amorphous InGaZnO<sub>4</sub> cooled from the melt at 270 K/ps, Zn atom (bonded to 4 O; 3.18 Å from the defect) at interstitial H (charge -1; as H on metal; nearest metals Zn at 1.6 Å, Zn at 1.8 Å, In at 2.7 Å, Zn at 3.2 Å and Zn at 3.6 Å)
functional: HSE06 on r2SCAN geometries
remark: such values missed their lab check; a learned potential made the glass; the structure isn't a minimum in HSE06; usually not the lowest form at this charge
⁶⁷Zn C_Q: 27.5 MHz